Be$_3$P$_2$ (space group P4$_2$/nmc)
functional: r2SCAN shifted to the HSE06 gap
refractive index at 589 nm (across c): 3.30
refractive index at 589 nm (along c): 3.25

Na$_3$TlIn$_2$Br$_6$ (space group C2/m)
functional: r2SCAN+rVV10 shifted to the HSE06 gap
refractive index at 589 nm (along b): 2.10
refractive index at 589 nm (at 51° from a): 2.10
refractive index at 589 nm (at 33° from c): 2.17

Mg$_2$MnN$_3$ (space group Cmc2$_1$)
functional: r2SCAN shifted to the HSE06 gap
refractive index at 589 nm (along a): 2.99
refractive index at 589 nm (along b): 2.76
refractive index at 589 nm (along c): 3.05

CoMnSeO$_6$ (space group C2/c)
functional: r2SCAN+U shifted to the HSE06 gap
refractive index at 589 nm (at 19° from a): 2.49
refractive index at 589 nm (along b): 3.09
refractive index at 589 nm (at 23° from c): 3.13

Li$_2$BaNpF$_8$ (space group C2)
functional: r2SCAN shifted to the HSE06 gap
refractive index at 589 nm (at 10° from c): 1.51
refractive index at 589 nm (nearly perpendicular to the bc plane): 1.52
refractive index at 589 nm (along b): 1.54

C$_8$H$_5$Cl$_2$NO (space group P2$_1$/c)
functional: r2SCAN+rVV10 shifted to the HSE06 gap
refractive index at 589 nm (perpendicular to the bc plane): 1.74
refractive index at 589 nm (along b): 1.87
refractive index at 589 nm (along c): 1.92

AgCu$_2$ZrCl$_8$ (space group P$\bar{1}$)
functional: r2SCAN+rVV10 shifted to the HSE06 gap
refractive index at 589 nm (at 38° from b): 1.84
refractive index at 589 nm (at 42° from c): 1.90
refractive index at 589 nm (at 38° from a): 2.08

C$_{12}$H$_{10}$O$_2$ (space group P$\bar{1}$)
functional: r2SCAN+rVV10 shifted to the HSE06 gap
refractive index at 589 nm (at 21° from b): 1.57
refractive index at 589 nm (at 27° from c): 1.92
refractive index at 589 nm (at 41° from a): 2.08